Computed values

Compound  Space group  Case  Functional  Remark  Result  expt.
wurtzite-stannite Cu2HgSiS4  -  Ru_Si, site fraction 1/4  DFT-r2SCAN  -  calculated maximum gap around the Fermi energy 0.540 eV; calculated energy of the lowest unoccupied state relative to the highest occupied state 0.540 eV  -
monoclinic CdZn5S3Se3  Cm, monoclinic  Al_Zn (site 3 of 5), site fraction 1/15  PBEsol+D3(BJ)  -  calculated maximum gap around the Fermi energy 1.591 eV; calculated energy of the lowest unoccupied state relative to the highest occupied state 0.000 eV  -
orthorhombic Al4GeSiO10  Amm2, orthorhombic  H_i^0, 48-atom supercell  rMGGAC  -  calculated maximum gap around the Fermi energy 4.743 eV; calculated energy of the lowest unoccupied state relative to the highest occupied state 0.000 eV  -
Ba2YAuO6  Fm-3m  -  r2SCAN+D3(BJ)  -  calculated maximum gap around the Fermi energy 2.177 eV; calculated energy of the lowest unoccupied state relative to the highest occupied state 2.177 eV  -
ScIn2Al2N5  Imm2  Cd substituting for Al, 1 in 10  DFT-HSE06  -  calculated maximum gap around the Fermi energy 1.370 eV; calculated energy of the lowest unoccupied state relative to the highest occupied state 1.225 eV; total spin magnetic moment of the cell 1 Bohr magnetons; largest local spin magnetic moment μ_spin 0.583 Bohr magnetons  -
triclinic Pb3SnSSe3  P1, triclinic  Se_Sn^0, 32-atom supercell  DD-r2SCANH  doubtful: the cells may differ in a second way, such as a distortion that only some of them made, so their differences needn't come from the stated change  calculated maximum gap around the Fermi energy 0.724 eV; calculated energy of the lowest unoccupied state relative to the highest occupied state 0.724 eV  -
chalcopyrite CdSnP2  I-42d, tetragonal  Ge_Sn, site fraction 1/10  DD-PBE0  -  calculated maximum gap around the Fermi energy 0.999 eV; calculated energy of the lowest unoccupied state relative to the highest occupied state 0.999 eV  undoped CdSnP2 (chalcopyrite, I-42d): band gap = 1.15 eV
CdZnSeTe  Pm  Li substituting for Cd (site 2 of 2), 1 in 8  DFT-HSE06  -  calculated maximum gap around the Fermi energy 1.615 eV; calculated energy of the lowest unoccupied state relative to the highest occupied state 0.000 eV  -